Simulation summary

When orthorhombic Rb2Au3 in Immm, No. 71 is calculated with r²SCAN, the density is 8.68 g/cm³, the energy above competing phases is -23 meV/atom, the cohesive energy is 2.69 eV/atom and the states at Fermi level is 0.19 per eV per atom.

We ran r²SCAN on a (100) slab of vanadium dioxide(B) in C2/m, No. 12 and found that its surface energy is 0.82 J/m2.

When rhombohedral CaHfO3 (calcium hafnate) in R-3, No. 148 (temperature: 300) is calculated with Boltzmann equation in r2SCAN, the mean lattice thermal conductivity in r2SCAN at 300 K is 9.7 W/(m K), the lattice thermal conductivity in its worst direction at 300 K by the Boltzmann equation in r2SCAN is 8.02 W/(m K), the ratio of the best direction's lattice thermal conductivity to the worst's at 300 K by the Boltzmann equation in r2SCAN is 1.31, the mean width of the phonons, as a share of their frequency, at 300 K by the Boltzmann equation in r2SCAN is 1.74 % and the share of the lattice thermal conductivity that is tunnelling between modes at 300 K by the Boltzmann equation in r2SCAN is 3.01 %.

We ran r2SCAN+rVV10 on cubic SnIrTe in P213, No. 198 and found that its density is 10.85 g/cm³, its energy above competing phases is 158 meV/atom, its cohesive energy is 4.78 eV/atom and its states at Fermi level is 0.78 per eV per atom.